Simulation summary

formula  functional  remark  common logarithm of an upper bound on the high-pressure-limit rate constant in s⁻¹ at 200 °C  common logarithm of an upper bound on the high-pressure-limit rate constant in s⁻¹ at 300 °C  common logarithm of an upper bound on the high-pressure-limit rate constant in s⁻¹ at 400 °C
gas-phase reaction Hf(MeCp)(NEt2)3 → Hf(MeCp)(NEt2)2 + NEt2  a collision-limit estimate on r2SCAN-D4//PBE0-D3(BJ)  not checked against measurements  -16.1  -9.6  -5.1
the gas-phase reaction ZnH(OiPr) → ZnH + OiPr  a collision-limit estimate on ωB97M-V//PBE0-D3(BJ)  not checked against measurements; unsure, as CCSD(T) disagrees  -22.8  -15.6  -10.6